Computed values

Calculations on a pair made of a Mg dopant on a Si site and the H interstitial in β-Si3N4 (charge 0, spin 1/2, about Cs symmetry, nucleus: Si with 4 N at 1.71 to 1.73 Å, 1.73 Å from the atom with the most spin) with PBEsol on HSE06 geometries (remark: the isotropic part lacks core polarization) yield a ²⁹Si Fermi contact term of 17.2 MHz and an anisotropic part b of the silicon-29 hyperfine interaction (where A∥ = a + 2b) of 0.45 MHz.
With DD-PBE0 on HSE06 geometries, we obtain for the Ti interstitial in diamond cubic Si (space group Fd-3m, no. 227) (charge +2, spin 1, about C3v symmetry, nucleus: Si with 4 Si at 2.34 to 2.47 Å and 1 Ti at 2.48 Å, 2.48 Å from the atom with the most spin, mean of 3 alike) (remark: the isotropic part lacks core polarization) a ²⁹Si Fermi contact term of 6.58 MHz and an anisotropic part b of the silicon-29 hyperfine interaction (where A∥ = a + 2b) of -0.95 MHz.
Calculations on a pair made of a B dopant on a Si site and a N-site vacancy in orthorhombic Si2N2O (space group Cmc21, no. 36) (charge -1, spin 1/2, about C1 symmetry, nucleus: Si with 1 O at 1.64 Å and 3 N at 1.71 to 1.75 Å, 4.84 Å from the atom with the most spin) with r²SCAN on HSE06 geometries (remark: this charge is never the stable one; the isotropic part lacks core polarization) yield a ²⁹Si Fermi contact term of -26.0 MHz and an anisotropic part b of the silicon-29 hyperfine interaction (where A∥ = a + 2b) of -1.74 MHz.
With r²SCAN on HSE06 geometries, we obtain for a pair made of a Sn dopant on a Si site and an O interstitial in α-quartz SiO2 (charge +1, spin 1/2, about C1 symmetry, nucleus: Si with 4 O at 1.58 to 1.74 Å, 2.32 Å from the atom with the most spin) (remark: the isotropic part lacks core polarization) a ²⁹Si Fermi contact term of 13.9 MHz and an anisotropic part b of the silicon-29 hyperfine interaction (where A∥ = a + 2b) of -0.67 MHz.
With PBEsol on HSE06 geometries, we obtain for a F dopant on a C site in 4H-SiC (space group P63mc, no. 186) (4H polytype, charge 0, spin 1/2, on the quasi-cubic site of C, about Cs symmetry, nucleus: Si with 4 C at 1.88 to 1.89 Å, 2.87 Å from the atom with the most spin, mean of 2 alike) (remark: the isotropic part lacks core polarization) a ²⁹Si Fermi contact term of -16.5 MHz and an anisotropic part b of the silicon-29 hyperfine interaction (where A∥ = a + 2b) of -0.57 MHz.
With r²SCAN on HSE06 geometries, we obtain for a pair made of a B dopant on a Ge site and the H interstitial in zinc-blende SiGe (an ordered alloy, charge -1, spin 1/2, about C3v symmetry, nucleus: Si with 4 Ge at 2.39 to 2.41 Å, 3.71 Å from the atom with the most spin, mean of 3 alike) (remark: this charge is never the stable one; probably depends on the cell's size; the isotropic part lacks core polarization) a ²⁹Si Fermi contact term of -33.3 MHz and an anisotropic part b of the silicon-29 hyperfine interaction (where A∥ = a + 2b) of -1.28 MHz.